Computed values

Q: What does GGA-PBEsol give for the (001) surface of arsenopyrite iron arsenic sulfide (10.7-Å-thick slab) (remark: doubtful: it includes the strain energy of another functional's geometry)?
A: The surface energy σ is 1.28 J m⁻².

Q: What does LDA give for rhombohedral MgCd3Te4 (space group R3m) (remark: doubtful: it includes the strain energy of another functional's geometry)?
A: The ΔH_f is -0.41 eV per atom.

Task: estimate the r2SCAN+rVV10 result for Hg substituting for In in Ag6InSn (space group Pmm2) (1 in 4).
Answer: energy of substitution -0.06 eV

Task: estimate the r²SCAN result for Pb at the Sc position (site 2 of 2) in tetragonal CdSc2S4 (space group I-4) (on 1 of 10 sublattice sites).
Answer: total spin moment m_s of the cell 1 Bohr magnetons and maximum local spin moment 0.126 Bohr magnetons

Task: estimate the PBEsol+D3 result for a neutral As vacancy in tetragonal Ga3AsSb2 (space group I-4m2) (30 atoms/cell).
Answer: calculated electronic gap between occupied and empty levels 0.000 eV

Task: estimate the HSE06@PBE result for a 2D form of Ga2TeSe (remark: doubtful).
Answer: ionization potential 5.84 eV

Q: What does GGA-PBEsol give for trigonal Rh3Si2 (space group P-3m1)?
A: The unit-cell parameter a is 3.967 Å, the lattice constant c is 5.071 Å, the D_calc is 8.768 g cm⁻³, the average nearest-neighbor distance is 2.404 Å and the shortest interatomic distance d_min is 2.379 Å.

Task: estimate the r²SCAN result for hexagonal In2GaAlO6 (space group P-6m2).
Answer: unit-cell parameter a 3.292 Å and lattice constant c 11.97 Å

Q: What does GGA-PBE give for the (110) surface of orthorhombic Au2PbP2 (space group Cmcm) (9.5-Å-thick slab)?
A: The surface energy σ is 0.36 J m⁻².

Q: What does r²SCAN give for trigonal AlGaN2 (space group P3m1)?
A: The calculated largest eigenvalue gap in the neighborhood of the Fermi level is 3.213 eV and the calculated electronic gap between occupied and empty levels is 3.213 eV.

Task: estimate the LDA (VWN) result for a 2D form of rhombohedral TaSTe (space group R3m) (1L nanosheet).
Answer: density of states N(E) averaged over approximately E_F ± 0.2 eV 0.789 states/eV per atom

Task: estimate the HSE06 result for the (11-20) surface of Al2NP (space group P3m1) (3.5 Å film).
Answer: calculated VBM–CBM gap 3.65 eV